* monoclinic Rb₂AgCl₇ (C2/m): PET-MAD-S 1.6 (machine-learned potential) bulk modulus 13 GPa
* tetragonal Li₄Al₃GaSe₈ (I4̄m2): PET-MAD-S 1.6 (machine-learned potential) bulk modulus 41 GPa
* Ag6Al (C2/m): EAM (force field) bulk modulus 99 GPa
* monoclinic In₅GaN₃PAs₂ (Cm): PET-OMAD-S (machine-learned potential) bulk modulus 84 GPa
* cubic TaPtIn (F4̄3m): DFT-PBEsol bulk modulus 176 GPa
* tetragonal Cu₃SbTe₄ (I4̄2m): PET-OMAD-S (machine-learned potential) bulk modulus 55 GPa
* rhombohedral Cu₄Al₃ (R3m): PET-OMat-S (machine-learned potential) bulk modulus 113 GPa
* tetragonal Ca₄Mg₄SiGe₃ (I4mm): SevenNet-0 (machine-learned potential) bulk modulus 48 GPa
* cubic Mo₆SbAs (Pm3̄): DFT-r2SCAN bulk modulus 240 GPa
* tetragonal Cs₂HfBr₄ClI (I4mm): DFT-PBEsol bulk modulus 10 GPa
* wurtzite cadmium monoxide: CHGNet 0.3.0 (machine-learned potential) bulk modulus 93 GPa [experiment: CdO (halite, Fm-3m): bulk modulus = 148 GPa (static compression)]
* cubic InGa₃As₄ (Pm3̄m): DFT-r2SCAN bulk modulus 80 GPa
* Pt4Ni5 (I4/mmm): EAM (force field) bulk modulus 205 GPa
* monoclinic Sr₂SI₂ (C2/m): r2SCAN+D3(BJ) bulk modulus 19 GPa
* Nb2MnSi2 (P4/mbm): DFT-PBEsol (remark: not the ground state) bulk modulus 191 GPa
* tetragonal Ni₂ZrGe₂ (P4/nmm): PET-OMat-S (machine-learned potential) bulk modulus 144 GPa
* monoclinic Si₅Ge₄Sn (C2): PET-MAD-S 1.6 (machine-learned potential) bulk modulus 73 GPa
* monoclinic Nb₅V (C2/m): PET-MAD-S 1.6 (machine-learned potential) bulk modulus 122 GPa
* cubic MgYPt₂ (Fm3̄m): DFT-PBEsol bulk modulus 121 GPa
* tetragonal Mg₄LaIr₂ (P4₂/mnm): PET-OMat-S (machine-learned potential) bulk modulus 74 GPa
* orthorhombic Y₄BS₃ (Cmmm): DFT-r2SCAN bulk modulus 91 GPa
* TaMo3W2Al2 (I4mm): MACE-MPA-0 (machine-learned potential) bulk modulus 200 GPa
* hexagonal Sc₃RuGa₂Al₃ (P6̄2m): DFT-PBEsol bulk modulus 106 GPa
* monoclinic Ga₂Al₂PSb₃ (Cm): DFT-PBEsol bulk modulus 59 GPa
* InAl2As2Sb (I-4m2): SevenNet-l3i5 (machine-learned potential) bulk modulus 55 GPa
* tetragonal VCr₈ (I4/mmm): DFT-PBEsol bulk modulus 273 GPa
* rhombohedral NbCo₃NiAg (R3m): PET-OMat-S (machine-learned potential) bulk modulus 178 GPa
* tetragonal TaCo₂Al₅ (I4/mmm): DFT-PBEsol bulk modulus 157 GPa
* tetragonal SrCaCuSb (I4̄m2): DFT-PBEsol bulk modulus 41 GPa
* Mn4Co4SiGe3 (Pm): PET-OMat-S (machine-learned potential) bulk modulus 152 GPa
* hexagonal CdSnS₂ (P6₃mc): PET-MAD-S 1.6 (machine-learned potential) bulk modulus 33 GPa
* tetragonal Au₅Zn₄Al (P4/mmm): DFT-PBEsol bulk modulus 142 GPa